NpCl3 [P63/m], uniaxial [0001] strain of +0.5%; AM05+U; largest atomic spin magnetic moment: 4.042 Bohr magnetons; total energy per atom referenced to zero strain: 0.090 meV atom⁻¹; σ (uniaxial, tension positive): 0.228 GPa